First-principles data

InBNSb (space group No. 160) was studied in DFT-PBEsol (remark: doubtful), where its Drude plasma energy (in the basal plane) equals 2.535 eV, its Drude plasma energy (along c) equals 1.770 eV and its resistivity times mean free path, ρλ (along c) equals 87.51 10⁻¹⁶ Ω m².
CaAl2Ge2 (space group No. 164) was studied in DFT-PBEsol (remark: doubtful), where its Drude plasma energy (in the basal plane) equals 2.233 eV.
TiRuAl (space group No. 107) was studied in DFT-PBEsol, where its Drude plasma energy (in the basal plane) equals 3.042 eV, its Drude plasma energy (along c) equals 2.917 eV, its resistivity times mean free path, ρλ (mean over directions) equals 13.79 10⁻¹⁶ Ω m², its resistivity times mean free path, ρλ (in the basal plane) equals 13.59 10⁻¹⁶ Ω m², its resistivity times mean free path, ρλ (along c) equals 14.19 10⁻¹⁶ Ω m² and its Poisson's ratio (Hill average) equals 0.302.
Within DFT-PBEsol, SrAl2Ge2 (space group P-3m1) (on the lattice of SrAl2Si2) (remark: doubtful) is found to have a Drude plasma energy (in the basal plane) of 1.995 eV.
B1 YAs (-4.5% biaxial strain in the (001) plane) was studied in DFT-PBEsol (remark: doubtful), where its Drude plasma energy (in the basal plane) equals 2.982 eV.
BaSi2 (space group No. 164) (on the lattice of CaSi2) was studied in DFT (r2SCAN) (remark: doubtful), where its Drude plasma energy (in the basal plane) equals 5.005 eV.
Within optB88-vdW, 3R-CaSi2 (at 4 GPa) (remark: doubtful) is found to have a Drude plasma energy (in the basal plane) of 1.949 eV.
Within DFT-PBEsol, PtRhCu2 (space group No. 119) is found to have a Drude plasma energy (in the basal plane) of 4.257 eV, a Drude plasma energy (along c) of 3.459 eV, a resistivity times mean free path, ρλ (mean over directions) of 9.524 10⁻¹⁶ Ω m², a resistivity times mean free path, ρλ (in the basal plane) of 8.570 10⁻¹⁶ Ω m², a resistivity times mean free path, ρλ (along c) of 12.25 10⁻¹⁶ Ω m² and a Poisson's ratio (Hill average) of 0.359.
Within DFT-PBEsol, AlCoCu2 (space group No. 99) is found to have a Drude plasma energy (in the basal plane) of 4.703 eV, a Drude plasma energy (along c) of 3.667 eV, a resistivity times mean free path, ρλ (mean over directions) of 11.63 10⁻¹⁶ Ω m², a resistivity times mean free path, ρλ (in the basal plane) of 10.33 10⁻¹⁶ Ω m², a resistivity times mean free path, ρλ (along c) of 15.53 10⁻¹⁶ Ω m² and a Poisson's ratio (Hill average) of 0.359.
Within DFT-PBEsol, NiAgRh2 (space group I4/mmm) is found to have a Drude plasma energy (in the basal plane) of 6.412 eV, a Drude plasma energy (along c) of 4.823 eV, a resistivity times mean free path, ρλ (mean over directions) of 5.867 10⁻¹⁶ Ω m², a resistivity times mean free path, ρλ (in the basal plane) of 5.354 10⁻¹⁶ Ω m², a resistivity times mean free path, ρλ (along c) of 7.258 10⁻¹⁶ Ω m² and a Poisson's ratio (Hill average) of 0.340.
beta-LiAl (+3% uniaxial strain along [111]) was studied in PW91 (remark: doubtful), where its Drude plasma energy (in the basal plane) equals 2.803 eV.
Within DFT-PBEsol, rhombohedral Sb (space group R-3m) is found to have a Drude plasma energy (in the basal plane) of 2.733 eV, a Drude plasma energy (along c) of 1.933 eV, a resistivity times mean free path, ρλ (mean over directions) of 72.67 10⁻¹⁶ Ω m², a resistivity times mean free path, ρλ (in the basal plane) of 62.64 10⁻¹⁶ Ω m² and a resistivity times mean free path, ρλ (along c) of 106.9 10⁻¹⁶ Ω m².